We ran DFT (PBEsol) on Pb2Mg3SnS6 (P3m1) and found that its bulk modulus is 68 GPa. When V2Au3Zn (P4/mmm) is calculated with PET-OMat-S (machine-learned potential) (remark: not the ground state), the bulk modulus is 125 GPa.